First-principles data

## Hf3Lu4O12 (010) [P-1], 12.1 Å film
PBEsol results
surface energy: 1.4 J/m2

## LiBi3O4At2 [Amm2], (110) surface, 7.9 Å film
PBEsol results
surface energy: 0.5 J/m2

## Co4Ga3Mg (11-20) [R-3m], 10.1 Å film
PET-OMat-S (machine-learned potential) results
surface energy: 1.5 J/m2

## ScHfIrPd [F-43m], (110) surface, 4.6 Å film
PBEsol results
surface energy: 1.5 J/m2

## BGa4P5 (11-20) [R3m], 7.4 Å film
PET-OMat-S (machine-learned potential) results
surface energy: 0.6 J/m2

## ScAuZnAl [F-43m], (110) surface, 9.1 Å film
HSE06 results
remark: doubtful: it includes the strain energy of another functional's geometry
surface energy: 1.1 J/m2

## AgCo3Cu3 (11-20) [R3m], 6.4 Å film
EAM (force field) results
surface energy: 1.7 J/m2

## Ti4Mo3 [Cm], (010) surface, 4.7 Å film
PBEsol results
surface energy: 2.5 J/m2